Simulation summary

According to r2SCAN, Dy1 Nb1 O4 (No. 88) has an effective mass of holes in the a–b plane of 2.4 m0 and an effective mass of holes in the c direction of 4.1 m0. At the r2SCAN+U+rVV10 level, Cl6 Cs1 K2 V1 (No. 146) shows a shortest V–Cl bond length of 2.41 Å, a shortest K–Cl bond length of 3.03 Å and a shortest Cs–Cl bond length of 3.27 Å. According to r2SCAN, Ir1 Y8 Zn2 (No. 12) has a N(EF) including spin-orbit coupling of 0.54 per eV per atom and an atomisation energy per atom including spin-orbit effects of 4.13 eV per atom. At the HSE06 level, Ge1 O4 Sr2 (No. 139) shows a calculated band gap of 4.59 eV. At the r2SCAN level, CoMn2Te4 (Fd-3m) shows a formation energy of -0.34 eV per atom. According to r2SCAN, MgBe2N2 (P-3m1) has a bulk elastic modulus of 198 GPa. At the r2SCAN level, N1 P3 S4 Y8 (No. 166) shows an imaginary part of the dielectric constant due to interband transitions at 3 eV of 3.9 and an imaginary part of the dielectric constant due to interband transitions at 5 eV of 6.6. At the r2SCAN+U level, Ba3 Mn2 O9 Ta1 (No. 12) shows a bulk elastic modulus of 155 GPa. At the r2SCAN level, Co9 Ti2 Y1 (No. 166) shows a PDOS(EF) of yttrium 4d orbitals per eV per atom of Y of 0.65, a PDOS(EF) of titanium 3d orbitals per eV per atom of Ti of 0.94 and a PDOS(EF) of cobalt 3d orbitals per eV per atom of Co of 0.98. At the r2SCAN+U level, Cl5 Li1 Np1 (No. 15) shows a magnetic moment of 0.43 μB/atom. According to r2SCAN, O9 Si3 Ta1 Tl1 (No. 188) has an in-plane (ab) electron effective mass of 19 m0 and an electron effective mass me* along the c direction of 1.1 m0. At the r2SCAN+U level, Li4 Mn1 O12 V1 W2 (No. 1) shows an energy above hull (E_hull) of 41 meV per atom and a crystal density of 5.78 g cm⁻³. At the HSE06 level, Ga1 K1 La2 O5 (No. 140) shows a calculated band gap of 5.19 eV. At the r2SCAN level, Cs1 F12 Hg4 Na3 (No. 204) shows an average volume per atom of 16.1 Å³/atom. At the r2SCAN+rVV10 level, Fe1 Nb4 Te4 (No. 55) shows an average volume per atom of 26.0 Å³/atom. At the r2SCAN level, Ge1 Nb2 Ru5 (No. 55) shows a ρλ along the worst axis of 24.5 ×10⁻¹⁶ Ω m². At the GW (G0W0@r2SCAN) level, O6 Rh1 Sr3 Y1 (No. 167) shows a calculated direct gap Eg^dir of 4.31 eV, a quasiparticle residue at the top of the valence band of 0.75, a QP renormalization factor Z_CBM of 0.77, a calculated band gap with SOC of 4.25 eV and a calculated SOC-corrected minimum direct gap of 4.30 eV. According to r2SCAN, theta-Fe3C has an imaginary part of the dielectric constant due to interband transitions at 3 eV of 15 and an imaginary part of the dielectric constant due to interband transitions at 5 eV of 7.5. According to r2SCAN, Fe2 Rh5 V1 (No. 55) has a ρλ along the worst axis of 24.8 ×10⁻¹⁶ Ω m² and a current spin polarization of 27 %. At the r2SCAN level, Ir2 Sc3 Y2 (No. 12) shows a N(EF) including spin-orbit coupling of 0.94 per eV per atom and an atomisation energy per atom including spin-orbit effects of 5.40 eV per atom. According to r2SCAN, Li1 Pd1 Rh1 Si1 (No. 216) has a formation energy of -0.78 eV per atom. At the r2SCAN level, Ag4 Ge4 Y3 (No. 71) shows a σ_abs/V for a small spherical nanoparticle in water at λ = 400–700 nm of 11 μm²/μm³ and a σ_abs/V for a small spherical nanoparticle in water at λ = 700–1350 nm of 5.6 μm²/μm³. According to r2SCAN, HfSiAs (P4/nmm) has an average volume per atom of 17.7 Å³/atom. At the r2SCAN+rVV10 level, Ce3 Na3 Pa1 S8 (No. 166) shows a mean Bader atomic volume of sodium of 9.5 Å3, a mean Bader atomic volume of cerium of 20.6 Å3, a mean Bader atomic volume of protactinium of 19.9 Å3 and a mean Bader atomic volume of sulfur of 34.5 Å3.